Calculated properties

formula & space group & system & method & remark & result & experimental value \\
\hline
VLi$_{2}$KO$_{4}$ & I$\bar{4}$2m & - & SOGGA11 & doubtful: it relaxed to a cell whose proportions differ from the given one's by over 8% & hole effective mass m$_{h}$* harmonically averaged over directions 3.541 m₀ & - \\
LuTeF & R$\bar{3}$m & - & PET-MAD-S 1.6 (machine-learned potential) & - & stiffness matrix element C44 18.83 GPa; ν$_{H}$ 0.301; polycrystalline longitudinal sound velocity 3.662 km/s; polycrystalline transverse sound velocity 1.952 km/s; Debye temperature from elastic constants 228.5 K & - \\
SnLi$_{2}$Se$_{3}$ & Imm2 & - & B3LYP & without LO-TO splitting & top zone-centre optical mode 330 cm^-1 & - \\
In$_{4}$CdP$_{4}$S & R3m & - & PET-OMAD-S (machine-learned potential) & - & minimum optical phonon frequency ω$_{min}$ at the Γ point (imaginary modes negative) 35.99 cm^-1 & - \\
CdRb$_{2}$FCl$_{3}$ & Immm & - & DFT-HSE06 & - & computed E$_{g}$ 4.90 eV & - \\
wurtzite MgTe & P63mc & +3% shear strain between [11-20] and [1-100] & DFT-PBEsol & without LO-TO splitting & top zone-centre optical mode 261 cm^-1 & - \\
Sc3FeO & Pm-3m & -1.5% biaxial strain in the (111) plane & WC & - & magnetic moment per atom 0.25 μB per atom & - \\
Au$_{3}$V & P4/mmm & - & PBEsol+DMFT & not the ground state & computed E$_{g}$ 0.00 eV & - \\
CaH$_{2}$ & P4$_{2}$/mnm & - & PET-OMAD-S (machine-learned potential) & - & formation energy per atom -0.47 eV atom⁻¹ & CaH2 (orthorhombic, C29 type, Pnma): formation enthalpy = -45.1 kcal/mol \\
Ni$_{10}$CrV & C2/m & - & PBEsol+DMFT & - & computed E$_{g}$ 0.00 eV & - \\
Zn$_{2}$ZrY & P4/mmm & - & SevenNet-0 (machine-learned potential) & - & formation energy per atom -0.27 eV atom⁻¹ & - \\
MgNaKSiS$_{4}$ & I222 & - & DFT-r2SCAN & - & mean electronic dielectric constant ε$_{∞}$ 3.956; n$_{∞}$ (orientational average) 1.989 & - \\
SrSbH & R3m & - & WC & - & computed E$_{g}$ 0.16 eV & - \\
Cu2TlAlS4 & I-42m & - & PET-OMat-S (machine-learned potential) & - & minimum optical phonon frequency ω$_{min}$ at the Γ point (imaginary modes negative) 61.16 cm^-1 & - \\
rhombohedral GaF$_{3}$ & - & - & DFT (LDA) & - & computed E$_{g}$ 4.90 eV & band gap = 9.8 eV \\
LaAg$_{2}$Ca & Fm$\bar{3}$m & - & DFT-HSE06 & - & formation energy per atom -0.30 eV atom⁻¹ & - \\
ReCaF$_{6}$ & R$\bar{3}$ & +2% biaxial strain in the (11-20) plane, other dimensions held & DFT-PBEsol & - & mean nearest-neighbour distance 1.995 Å; shortest Re nearest-neighbour distance 1.958 Å; longest Re bond length in the first coordination shell 1.962 Å & - \\
NiPtIr$_{2}$ & I$\bar{4}$m2 & +1.5% biaxial strain in the (001) plane & PET-OMat-S (machine-learned potential) & - & minimum optical phonon frequency ω$_{min}$ at the Γ point (imaginary modes negative) 130.6 cm^-1 & - \\
TiNa$_{2}$F$_{6}$ & P$\bar{3}$1m & - & DFT-r2SCAN & - & low-frequency dielectric constant 6.0 & - \\
AlGeSb & P-3m1 & - & optPBE-vdW & - & V/N 28.9 Å^3/atom & - \\
CoIn2 & P4/mmm & - & r²SCAN+rVV10 & - & DOS within ~0.2 eV of E$_{F}$ 0.630 states/eV per atom; average Fermi velocity 5.134 10⁵ m/s & - \\
PtIn4 & Pm-3m & - & SOGGA & - & DOS within ~0.2 eV of E$_{F}$ 0.508 states/eV per atom & - \\
alpha-nitrogen (N) & - & at 3 GPa & MACE-MPA-0+D3(BJ) (machine-learned potential) & doubtful: the result may have an error that comes from the set-up or the analysis & minimum optical phonon frequency ω$_{min}$ at the Γ point (imaginary modes negative) 61.23 cm^-1 & - \\
TaSnZrSe$_{4}$Te$_{2}$ & Cm & - & DFT-HSE06 & - & computed E$_{g}$ 0.00 eV & - \\